According to MACE-MPA-0+D3(BJ) (machine-learned potential), OSe3Zn4 (R3m) has a lowest optical phonon at the zone centre (negative if imaginary) of -90.39 cm⁻¹.

At the DFT-PBE level, zircon-type O4PSc ((001) in-plane biaxial strain of +2%, no out-of-plane cell relaxation) shows a computed smallest direct gap of 4.482 eV.

According to DFT-HSE06, Li2HfMoO6 (R3) has a computed band gap of 4.5 eV.

At the MACE-MPA-0+D3(BJ) (machine-learned potential) level, B5GaN4P2 (Amm2) (P = 0.5 GPa) (remark: doubtful: it relaxed to a cell whose proportions differ from the given one's by over 8%) shows a volume of 12 Å³ per atom.

According to DFT-PBE, a nanosheet of ClCuTe2 (+3.6% in-plane biaxial strain) has a computed band gap of 1.1 eV.

At the revPBE level, FMn2N (R-3m) (remark: not the ground state) shows a net magnetic moment of 1.0 μB per atom.

At the MACE-MPA-0 (machine-learned potential) level, HfMo5N6 (P-31m) shows an elastic constant C44 of 171.5 GPa.

At the DFT (LDA) level, Cs2LiSbBr6 (P4/mmm) shows a volume of 32 Å³ per atom.